Calculated properties

A tungsten atom occupying a silicon lattice site (WSi) (site 2 of 2) in SiSe2 in No. 14 (1-in-8 replacement) was studied in HSE06+D3(BJ) (remark: doubtful: this method may have relaxed the cell to another structure than the given one), where its computed widest gap near the Fermi level equals 0.933 eV and its computed gap between filled and empty levels equals 0.933 eV. In the lab, undoped SiSe2 (phase not stated) shows a band gap of 2.4 eV.
A germanium atom occupying a bismuth lattice site (GeBi) in Mg3Rh3Bi in No. 166 (1-in-4 replacement) was studied in r2SCAN+rVV10 (remark: doubtful: it includes the strain energy of another functional's geometry), where its substitution energy equals -1.1 eV.